* NiAs-type TiSb (101̄2): r2SCAN+rVV10 work function Φ 4.17 eV
* face-centered cubic Ir, spin-orbit: if heavy: the Boltzmann equation for a metal (on r2SCAN's electron-phonon coupling, with PBEsol's spin-orbit correction) phonon contribution to the electrical resistivity at 300 K at the r2SCAN level, with any spin-orbit coupling (SOC) correction included 5.40 micro-ohm cm, phonon-limited resistivity at 300 K along the most conductive direction (r2SCAN, with any spin-orbit correction) 5.40 micro-ohm cm, ρ_max/ρ_min over directions (r2SCAN, SOC-corrected where applicable) 1.00, r2SCAN electron mean free path at 300 K, including any spin-orbit correction 7.8 nm, electron momentum relaxation time at 300 K (Drude model) 8.9 fs, line resistivity at 8 nm linewidth and 300 K (square cross-section, r2SCAN with any spin-orbit coupling correction) 11.0 micro-ohm cm
* Cs₂Ba(TeO₃)₂ (011̄8) (R3̄m): DFT (r2SCAN) surface energy γ 0.22 J/m2
* BaGe₆N₈ (110) (Imm2): DFT (r2SCAN) surface energy γ 1.52 J/m2
* Nb₂In₄C₅ (R3̄m): DFT (r2SCAN) ΔH_f 0.59 eV/atom
* Bi₂WO₆ (Pca2₁): r2SCAN, for one domain at 0 K absolute c-axis piezoelectric strain coefficient d_33 30.4 pC/N
* GaAl₂N₃ (Cm): DFT (r2SCAN) lattice contribution to the thermal conductivity along a at 300 K (Boltzmann transport, r2SCAN functional) 110.29 W/m·K, b-axis κ_l at T = 300 K obtained by solving the BTE with the r²SCAN functional 156.03 W/m·K, c-axis phonon thermal conductivity κ_ph at T = 300 K (Boltzmann transport equation, r²SCAN meta-GGA) 116.50 W/m·K, r2SCAN BTE mean free path Λ_50 at 50% thermal conductivity accumulation at 300 K 624.0 nm, Tr(κ_L)/3 of the isotopically pure material at 300 K (BTE, r2SCAN functional) 134.62 W/m·K, fractional four-phonon contribution to the inverse lifetime of heat-carrying phonons at 300 K from Boltzmann transport theory at the r2SCAN level 1.9 %
* Sr₃Os₂O₉ (R3̄m): DFT (r2SCAN) maximum magnetic moment on an individual atom 0.64 μ_B, magnetization 0.00 T, absolute spin polarisation at the Fermi level 0.00 %, energetic preference for ferromagnetism over the lowest-lying alternative ordering -77 meV per magnetic atom
* NiPdGe2 (P21/m): DFT (r2SCAN) shear modulus G 56 GPa, Young's modulus E 149 GPa
* BaAu₃Cd₂ (201) (Cmcm): DFT (r2SCAN) surface energy γ 0.68 J/m2
* Ga₃PSe₃ (R3m): r2SCAN+rVV10 ρ 4.93 g cm⁻³, ΔE vs. competing phases 43 meV atom⁻¹, cohesive energy per atom 3.56 eV/atom
* Mg₂GaPN₄ (Pc), temperature: 600, bands: hse06, carriers: electrons, doping: 19: AMSET without the carriers' screening of phonons (r2SCAN's bands fitted to HSE06's, with spin-orbit coupling) n-type Seebeck coefficient S (10¹⁹ cm⁻³, 600 K, AMSET) -215 μV/K, AMSET power factor at 600 K and optimal electron doping 2.8 μW/(cm K²), n-type PF_max at 600 K (AMSET, best axis) 3.0 μW/(cm K²), ratio of the maximum n-type power factor along the best axis to the worst-axis power factor at the same carrier concentration (AMSET, 600 K) 1.1, maximum figure of merit zT under electron doping at 600 K using an assumed lattice thermal conductivity 0.15
* MgTiN₂ (R3̄m): r2SCAN+rVV10 ΔH_f -1.65 eV/atom
* ordered CdSe₀.₅S₀.₅ (P3m1): DFT (r2SCAN) phonon thermal conductivity κ_ph in the direction where it is highest, from the Boltzmann equation with r2SCAN at 300 K 8.22 W/m·K
* AgCu2NbSe4 (P-42m): hybrid DFT (HSE06) calculated band gap E_g 2.15 eV
* ScInTe2 (R-3m): Boltzmann equation in r2SCAN (remark: without scattering by electrons) κ_L anisotropy (max/min) at 300 K from the r²SCAN phonon BTE 1.81, smallest eigenvalue of the κ_L tensor at 300 K (r2SCAN-BTE) 0.63 W/m·K, r2SCAN direction-averaged lattice thermal conductivity κ_L at 300 K 0.967 W/m·K
* Hg₂Sn₂Sb₃As (C2): hybrid DFT (HSE06) calculated band gap E_g 0.00 eV
* HgSbP (R3m): r2SCAN, for the best-conducting or the mean polarisation photon energy at which the interband ε_2 reaches 1 for the best-conducting or the mean polarization 1.13 eV, lowest plasmon energy for the most conductive or the average polarisation 0.54 eV
* Ti₃V₂Ge₃ (101̄0) (P6₃/mcm): DFT (r2SCAN) work function Φ 4.88 eV
* LaIn₃ (Pm3̄m), spin-orbit: if heavy: linear response in r2SCAN λ_ep (r2SCAN, with any SOC correction) 0.58
* Ca₃Au₂Bi₂ (Cmmm): DFT (r2SCAN) bulk elastic modulus 49 GPa
* NaCu3Al9 (C2/m): DFT (r2SCAN) ΔH_f -0.10 eV/atom
* SrLaCuSi₃ (Fmmm): DFT (r2SCAN) atomic volume 21.9 Å^3/atom
* Hf₄ON (P2₁/c): r2SCAN, with independent particles 248 nm k value of the film 1.83, index of refraction of the film at 248 nm 2.12
* Lu₃TaO₇ (C222₁): r2SCANh ΔH_f -3.69 eV/atom
* UHf₄N₅ (R3̄m): DFT (r2SCAN) (remark: the magnetic order is undecided) magnetization M 0.00 μB/atom
* hexagonal BiPO4 (P3121): r2SCAN+rVV10 ρ 5.59 g cm⁻³, ΔE vs. competing phases 35 meV atom⁻¹, cohesive energy per atom 5.03 eV/atom; vs lab value: density 5.534 g/cm³ (ximengite, X-ray)
* Y₃ZnN (Pm3̄m): DFT (r2SCAN) magnetization M 0.00 μB/atom
* Bi₂Ru₂O₇ pyrochlore: DFT (r2SCAN) maximum magnetic moment on an individual atom 0.97 μ_B, magnetization 0.00 T, absolute spin polarisation at the Fermi level 0.00 %, energetic preference for ferromagnetism over the lowest-lying alternative ordering -78 meV per magnetic atom
* Mg₄MnTe₅ (I4̄): r2SCAN+rVV10 min ω_opt(Γ) 59 cm^-1
* TbTiO₃F (C2/m): DFT (r2SCAN) atomic volume 13.7 Å^3/atom
* Bi2OS2 (C2/m): strained cells' stresses (r2SCAN+rVV10) longitudinal modulus used as AMSET input 55 GPa